Calculated properties

Task: estimate the HSE06 result for the point defect Cr_i in fluorite CeO2 (remark: a lower state may be missing; this method missed its lab check on levels).
Answer: emission width at 300 K (electron capture at charge +4) 0.64 eV

Task: estimate the DD-RSH-CAM result for the point defect B_Ba in tetragonal BaTiO3 in P4mm (remark: the perfect host is probably unstable at 0 K; this method missed its lab check on levels).
Answer: emission width at 300 K (hole capture at charge 0) 0.77 eV

Task: estimate the DD-RSH-CAM result for the point defect Pd_i in rutile SnO2 (remark: a lower state may be missing; this method missed its lab check on levels).
Answer: emission width at 300 K (hole capture at charge +2) 0.70 eV

Q: What does HSE06 give for the point defect Ta_i in anatase TiO2 in I4_1/amd (remark: a lower state may be missing; an unsure finite-size correction; a charge may not be stable; this method missed its lab check on levels)?
A: The emission width at 300 K (hole capture at charge +4) is 0.75 eV.

Q: What does DD-RSH-CAM give for the point defect Fe_Cd in zincblende CdS in F-43m (remark: this method missed its lab check on levels)?
A: The emission width at 300 K (electron capture at charge +1) is 0.38 eV.

Task: estimate the DD-RSH-CAM result for the point defect Mn_Si in zincblende SiC (remark: this method missed its lab check on levels).
Answer: emission width at 300 K (electron capture at charge +1) 0.36 eV

Q: What does DD-RSH-CAM give for P on B's site in h-BN in P63/mmc?
A: The emission width at 300 K (electron capture at charge +1) is 0.82 eV.

Task: estimate the HSE06 result for N on O's site in ZnInGaO4 in R3m (on the 3a site with 3 Ga neighbours at a mean 1.91 Å) (remark: not checked against measurements).
Answer: emission width at 300 K (hole capture at charge -1) 0.60 eV

Q: What does DD-RSH-CAM give for interstitial Ta in Dy2O3 in Ia-3 (remark: a lower state may be missing; an unsure finite-size correction; a charge may not be stable; this method missed its lab check on levels)?
A: The emission width at 300 K (hole capture at charge +4) is 0.71 eV.

Task: estimate the DD-RSH-CAM result for P on N's site in Si2ON2 in Cmc21.
Answer: emission width at 300 K (electron capture at charge +1) 0.73 eV

Q: What does DD-RSH-CAM give for the point defect Mo_Li in LiNbO3-type LiTaO3?
A: The emission width at 300 K (electron capture at charge +4) is 0.79 eV.

Q: What does HSE06 give for the point defect Mo_i in GaP (remark: a lower state may be missing; this method missed its lab check on levels)?
A: The emission width at 300 K (electron capture at charge +1) is 0.23 eV.

Task: estimate the HSE06 result for the point defect Cu_Ti in tetragonal PbTiO3 in P4mm (remark: this method missed its lab check on levels).
Answer: emission width at 300 K (hole capture at charge -3) 0.68 eV

Q: What does DD-RSH-CAM give for the point defect Mo_i in gamma-InSe in R3m (remark: a lower state may be missing; this method missed its lab check on levels)?
A: The emission width at 300 K (hole capture at charge +1) is 0.25 eV.

Task: estimate the HSE06 result for Cr on Te's site in α-TeO2 in P41212 (remark: this method missed its lab check on levels).
Answer: emission width at 300 K (hole capture at charge -2) 0.73 eV

Q: What does HSE06 give for the point defect Ni_i in polar orthorhombic ZrO2 (remark: a lower state may be missing; this method missed its lab check on levels)?
A: The emission width at 300 K (hole capture at charge +1) is 0.73 eV.

Q: What does DD-RSH-CAM give for the point defect Ti_i in zincblende AlP (remark: a lower state may be missing; this method missed its lab check on levels)?
A: The emission width at 300 K (electron capture at charge +2) is 0.26 eV.

Task: estimate the HSE06 result for the point defect Ni_Si in ordered Ge0.25Si0.75 in P-4m2 (ordered alloy, Wyckoff 1c, site NN: 4 Si, d_avg = 2.36 Å) (remark: this method missed its lab check on levels).
Answer: emission width at 300 K (electron capture at charge 0) 0.20 eV

Q: What does DD-RSH-CAM give for the point defect W_i in monoclinic Ga2O3 (remark: a lower state may be missing; this method missed its lab check on levels)?
A: The emission width at 300 K (hole capture at charge +4) is 0.74 eV.

Task: estimate the DD-RSH-CAM result for the point defect Al_i in diamond (C) (remark: a lower state may be missing; not converged with the cell's size; this method missed its lab check on levels).
Answer: emission width at 300 K (electron capture at charge 0) 0.44 eV

Q: What does HSE06 give for the point defect Cr_Al in alpha-AlF3 (remark: this method missed its lab check on levels)?
A: The emission width at 300 K (hole capture at charge -1) is 0.96 eV.

Q: What does HSE06 give for the point defect Cu_Si in zincblende Ge0.5Si0.5 in F-43m (remark: a lower state may be missing; this method missed its lab check on levels)?
A: The emission width at 300 K (electron capture at charge 0) is 0.22 eV.

Q: What does DD-RSH-CAM give for the point defect Na_i in cubic CaF2 (remark: a lower state may be missing; the carriers may be the host's own; this method missed its lab check on levels)?
A: The emission width at 300 K (hole capture at charge 0) is 0.79 eV.

Q: What does DD-RSH-CAM give for the point defect Al_Zr in ordered Hf0.5Zr0.5O2 in Cmmm (remark: this method missed its lab check on levels)?
A: The emission width at 300 K (electron capture at charge 0) is 0.81 eV.

Task: estimate the HSE06 result for the point defect Be_Sc in ordered Sc0.125Al0.875N in Cm (alloy with an ordered atomic arrangement) (remark: not checked against measurements).
Answer: emission width at 300 K (electron capture at charge 0) 0.72 eV

Q: What does DD-RSH-CAM give for Mg on B's site in zinc-blende BP in F-43m (remark: this method missed its lab check on levels)?
A: The emission width at 300 K (electron capture at charge 0) is 0.27 eV.

Q: What does HSE06 give for Ni on Al's site in InAl7N8 in Cm (an ordered alloy, on the 2a site with 4 N neighbours at a mean 1.91 Å) (remark: this method missed its lab check on levels)?
A: The emission width at 300 K (electron capture at charge 0) is 0.57 eV.

Task: estimate the HSE06 result for the point defect Si_N in YAl3N4 in Cm (ordered alloy, Wyckoff position 2a, coordinated by 4 Al at an average distance of 2.02 Å) (remark: a lower state may be missing; not checked against measurements).
Answer: emission width at 300 K (hole capture at charge -1) 0.50 eV

Q: What does HSE06 give for the point defect Nb_Si in β-Si3N4 (remark: this method missed its lab check on levels)?
A: The emission width at 300 K (electron capture at charge +1) is 0.67 eV.

Task: estimate the HSE06 result for Se on O's site in α-quartz SiO2 in P3221.
Answer: emission width at 300 K (electron capture at charge +1) 0.72 eV

Task: estimate the HSE06 result for the point defect Ru_Hf in hafnon (HfSiO4).
Answer: emission width at 300 K (hole capture at charge -2) 0.64 eV

Task: estimate the HSE06 result for the point defect W_i in AlN (remark: a lower state may be missing; this method missed its lab check on levels).
Answer: emission width at 300 K (hole capture at charge +1) 0.57 eV